First-principles data

At the DD-RSH-CAM with spin-orbit coupling level, ZnBeBPN4 (No. 82) shows a computed Eg^dir − Eg (DD-RSH-CAM) of 0.16 eV.